Computed values

Calculations on NbPTi2(100) (space group Cmcm) (outermost layer NbPTi2, subsurface NbPTi2) with DFT (r2SCAN) yield a work function of 3.46 eV.
Calculations on As2BaPd2Y(0001) (space group P-3m1) (outermost layer half a plane of Ba, subsurface PdAs) with DFT (r2SCAN) yield a work function of 1.39 eV.
Calculations on S2Zr9(101) (space group I41/amd) (outermost layer ZrS (out of ZrS2), subsurface 2 Zr) with DFT (r2SCAN) yield a work function of 3.35 eV.
With DFT (r2SCAN), we obtain for FeSi-type RhSn(110) (outermost layer Sn, subsurface RhSn) a work function of 4.65 eV.
Calculations on CuHf4Si4(112) (space group C2/m) (outermost layer Si, subsurface HfSi) with DFT (r2SCAN) yield a work function of 4.24 eV.
Calculations on CrNdOSe2(100) (space group C2/m) (outermost layer half a plane of Se, subsurface Se and 2 Cr) with DFT (r2SCAN) yield a work function of 4.96 eV.
Calculations on B4Ti3(101) (space group Immm) (outermost layer half a plane of B, subsurface Ti and B) with DFT (r2SCAN) yield a work function of 4.41 eV.
With DFT (r2SCAN), we obtain for AuLuNi4(100) (space group F-43m) (outermost layer Au, subsurface 2 Ni) a work function of 4.90 eV.